{"formula": "YSc2Ge4", "sg": "Immm", "xc": "DFT (r2SCAN)", "mean density of states in a window of roughly ±0.2 eV centred on EF [states/eV per atom]": 0.342}